First-principles data

Crystal	Symmetry	Theory	Result
CsCuFe2Cl8	C2/m	r2SCAN+U+rVV10 shifted to the HSE06 gap	refractive index along the b axis at 589 nm 1.41; refractive index at 589 nm at 22° to the c axis 1.87; RI at 589 nm (vibration direction 44° from a) 2.07
Sr3Ga2P4	Pnnm	r2SCAN+rVV10 shifted to the HSE06 gap	refractive index for 589 nm light polarised parallel to the a-axis 3.04; refractive index along the b axis at 589 nm 3.30; real part of the refractive index for E ∥ c at 589 nm 3.44
PbNa₄O₄	P1̄, no. 2	r2SCAN shifted to the HSE06 gap	index of refraction at 589 nm along a principal axis tilted 34° from b 1.87; RI at 589 nm (vibration direction 39° from a) 1.88; refractive index at 589 nm at 19° to the c axis 1.98
V₆Fe₄Cu₃O₂₄	P1, no. 1	r2SCAN+U shifted to the HSE06 gap	refractive index at 589 nm at 32° to the c axis 2.11; RI at 589 nm (vibration direction 22° from a) 2.21; index of refraction at 589 nm along a principal axis tilted 17° from b 2.23
C₉H₉NO₃S	P1̄, no. 2	r2SCAN+rVV10 shifted to the HSE06 gap	n(589 nm) nearly ⊥ bc 1.58; index of refraction at 589 nm along a principal axis tilted 52° from b 1.94; refractive index at 589 nm at 30° to the c axis 1.99
SrCd₂Br₆·8H₂O	P2₁2₁2, no. 18	r2SCAN+rVV10 shifted to the HSE06 gap	refractive index for 589 nm light polarised parallel to the a-axis 1.81; refractive index along the b axis at 589 nm 1.81; real part of the refractive index for E ∥ c at 589 nm 1.80
Sr₆N₃BrF₂	P3̄m1, no. 164	r2SCAN shifted to the HSE06 gap	ordinary refractive index at 589 nm 2.21; real part of the refractive index for E ∥ c at 589 nm 2.23
BiCaCsCl₆	P312, no. 149	r2SCAN+rVV10 shifted to the HSE06 gap	ordinary refractive index at 589 nm 1.78; real part of the refractive index for E ∥ c at 589 nm 1.77
C₆H₅N₅	P1̄, no. 2	r2SCAN+rVV10 shifted to the HSE06 gap	index of refraction at 589 nm along a principal axis tilted 59° from b 1.51; index of refraction at 589 nm along a principal axis tilted 34° from b 1.92; refractive index at 589 nm at 26° to the c axis 2.04
Cs₃LaAs₂O₈	P3̄m1, no. 164	r2SCAN shifted to the HSE06 gap	ordinary refractive index at 589 nm 1.73; real part of the refractive index for E ∥ c at 589 nm 1.72
Mn2VO5	C2/c	r2SCAN+U shifted to the HSE06 gap	n(589 nm) nearly ⊥ bc 2.52; refractive index along the b axis at 589 nm 2.80; refractive index at 589 nm at 7° to the c axis 3.64
PaCsF₆	R3̄, no. 148	r2SCAN shifted to the HSE06 gap + spin-orbit coupling	ordinary refractive index at 589 nm 1.51; real part of the refractive index for E ∥ c at 589 nm 1.53
ordered In₀.₅Al₀.₅S	C2/c, no. 15	r2SCAN+rVV10 shifted to the HSE06 gap	real part of the refractive index for E ∥ c at 589 nm 2.62; refractive index along a* (λ = 589 nm) 2.80; refractive index along the b axis at 589 nm 2.90
W₂TlRbO₈	P3̄m1, no. 164	r2SCAN shifted to the HSE06 gap	ordinary refractive index at 589 nm 1.79; real part of the refractive index for E ∥ c at 589 nm 1.82
BaGeIrO₆	P312, no. 149	r2SCAN shifted to the HSE06 gap	ordinary refractive index at 589 nm 2.67; real part of the refractive index for E ∥ c at 589 nm 2.26
CaBa₂S₃	P3̄m1, no. 164	r2SCAN+rVV10 shifted to the HSE06 gap	ordinary refractive index at 589 nm 2.22; real part of the refractive index for E ∥ c at 589 nm 2.23
V₃SnS₆	P6₃/mcm, no. 193	r2SCAN shifted to the HSE06 gap	ordinary refractive index at 589 nm 3.38; real part of the refractive index for E ∥ c at 589 nm 3.28
Sr6Bi2SbP	P21/c	r2SCAN shifted to the HSE06 gap + spin-orbit coupling	refractive index along the b axis at 589 nm 3.53; refractive index along a* (λ = 589 nm) 3.50; real part of the refractive index for E ∥ c at 589 nm 3.66
RbNaCa2Nb4O13	P4/mmm	r2SCAN shifted to the HSE06 gap	ordinary refractive index at 589 nm 2.10; real part of the refractive index for E ∥ c at 589 nm 2.14
AgNa₄Br₅	R3̄m, no. 166	r2SCAN+rVV10 shifted to the HSE06 gap	ordinary refractive index at 589 nm 1.81; real part of the refractive index for E ∥ c at 589 nm 1.80
AgRhGeS4	Imma	r2SCAN shifted to the HSE06 gap	refractive index for 589 nm light polarised parallel to the a-axis 3.98; refractive index along the b axis at 589 nm 4.12; real part of the refractive index for E ∥ c at 589 nm 3.92
SnCaSr₂S₄	P2/m, no. 10	r2SCAN+rVV10 shifted to the HSE06 gap	refractive index for 589 nm light polarised parallel to the a-axis 2.59; refractive index at 589 nm normal to the ab plane 2.63; refractive index along the b axis at 589 nm 2.63
C₄S₃Cl₄	P1̄, no. 2	r2SCAN+rVV10 shifted to the HSE06 gap	RI at 589 nm (vibration direction 13° from a) 1.90; refractive index at 589 nm nearly normal to the ab plane 2.05; index of refraction at 589 nm along a principal axis tilted 5° from b 2.29
MgMnV2O6	Cm	r2SCAN+U shifted to the HSE06 gap	index of refraction at 589 nm for light polarized almost perpendicular to the ac-plane 1.81; refractive index at 589 nm at 4° to the c axis 1.90; n(589 nm) nearly ⊥ bc 2.09
Cu4CoGe2S7	C2	r2SCAN shifted to the HSE06 gap	refractive index at 589 nm at 11° to the c axis 4.04; RI at 589 nm (vibration direction 19° from a) 4.28; refractive index along the b axis at 589 nm 4.36
MgRbPO₄	Pna2₁, no. 33	r2SCAN shifted to the HSE06 gap	refractive index for 589 nm light polarised parallel to the a-axis 1.53; refractive index along the b axis at 589 nm 1.52; real part of the refractive index for E ∥ c at 589 nm 1.52
ScAcCs₂Te₄	P2/m, no. 10	r2SCAN+rVV10 shifted to the HSE06 gap	refractive index at 589 nm normal to the ab plane 2.65; refractive index along the b axis at 589 nm 2.94; refractive index for 589 nm light polarised parallel to the a-axis 2.97
FeAl2Cl8	C2/m	r2SCAN+U+rVV10 shifted to the HSE06 gap	refractive index along the b axis at 589 nm 1.71; refractive index at 589 nm at 33° to the c axis 1.75; RI at 589 nm (vibration direction 29° from a) 1.76
Sr₅Na₂Cl₁₂	C2/m, no. 12	r2SCAN+rVV10 shifted to the HSE06 gap	refractive index along the b axis at 589 nm 1.66; refractive index for 589 nm light polarised parallel to the a-axis 1.67; refractive index at 589 nm normal to the ab plane 1.68
Am₃AlO₆	Cmc2₁, no. 36	r2SCAN shifted to the HSE06 gap	refractive index for 589 nm light polarised parallel to the a-axis 2.39; refractive index along the b axis at 589 nm 2.33; real part of the refractive index for E ∥ c at 589 nm 2.35
UPaBaO₆	P3̄1c, no. 163	r2SCAN shifted to the HSE06 gap	ordinary refractive index at 589 nm 1.96; real part of the refractive index for E ∥ c at 589 nm 1.78
Ga2(HPO3)3	P63/m	r2SCAN shifted to the HSE06 gap	ordinary refractive index at 589 nm 1.62; real part of the refractive index for E ∥ c at 589 nm 1.64